Computed values

Crystal & Case & Theory & Remark & Highest harmonic wavenumber of H [cm-1] & Bader charge of H [e] \\
\hline
one H sitting in an O vacancy of amorphous In-Ti oxide having In:Ti = 5:1 & one H–In bond (1.95 Å) and one H–Ti bond (1.97 Å), first O neighbour of H at 2.50 Å, defect in the -1 charge state & r²SCAN & a learned potential made the glass; this method's wavenumbers just missed their lab check & 1180 & -0.52 \\
one H substituting for O in amorphous Al-Sn-Zn oxide (Al:Sn:Zn = 1:2:4) & Sn–H configuration (1.76 Å), 2.51 Å between H and the closest O, charge state q = -1 & r²SCAN & a learned potential made the glass; this method's wavenumbers just missed their lab check & 1726 & -0.43 \\
interstitial H in amorphous In-La oxide (In:La = 5:1) & charge -1, with H bonded to In at 1.86 Å, In at 2.24 Å, La at 2.54 Å, and 2.62 Å from the nearest O & r²SCAN & a learned potential made the glass; this method's wavenumbers just missed their lab check & 1398 & -0.50 \\
interstitial H in amorphous Ga-Sn oxide (Ga:Sn = 1:1) & charge -1, with H bonded to Sn at 1.69 Å, and 2.11 Å from the nearest O & r²SCAN & a learned potential made the glass; this method's wavenumbers just missed their lab check & 2046 & -0.33 \\
one H sitting in an O vacancy of amorphous In-Si oxide having In:Si = 14:1 & In–H configuration (1.80 Å), 2.93 Å between H and the closest O, charge state q = +1 & r²SCAN & a learned potential made the glass; this method's wavenumbers just missed their lab check & 1429 & -0.43 \\
one H sitting in an O vacancy of amorphous Sn-Zn oxide having Sn:Zn = 1:2 & H bound to a pair of Sn atoms at distances of 1.73 and 2.34 Å, q = -1, no O closer to H than the one at 2.60 Å & r²SCAN & a learned potential made the glass; this method's wavenumbers just missed their lab check & 1683 & -0.37 \\